Simulation summary

Compound & System & Functional & Remark & EB(Ru 3d5/2) (EF = 0, calibrated to one experimental line) [eV] & Ru 3d5/2 relative binding energy (substrate line set to zero) [eV] & Initial-state component of the Ru 3d5/2 binding energy shift with respect to the substrate line [eV] & Ru 3d5/2 final-state shift vs. the substrate line [eV] \\
\hline
bare Ru(0001) slab & surface Ru atom (bonded to H and 9 Ru; level with the adsorbate-free surface's top heavy atom) beside intact adsorbed (3-aminopropyl)triethoxysilane, surface coverage 0.63 nm⁻² & r²SCAN ΔSCF on r²SCAN+rVV10 geometries & its lab check passed, but had no case like this & 279.65 & -0.35 & -0.29 & -0.06 \\